Compound & Space group & System & Method & Remark & Result \\
\hline
Sn3Si5C3Ge5 & Pm & Bi substituting for Ge (site 1 of 5), 1 in 10 & r2SCAN & - & substitution energy 2.05 eV \\
tetragonal NbIr & P4/mmm & - & vdW-DF-C09 & - & density of states within about 0.4 eV of the Fermi level 0.857 states/eV per atom \\
V4AuC2S & P-6m2 & Ni substituting for V (site 2 of 2), 1 in 16 & r²SCAN+rVV10 & - & substitution energy 1.75 eV \\
SiSn & I213 & - & LDA & doubtful: it includes the strain energy of another functional's geometry & energy of formation 0.30 eV per atom \\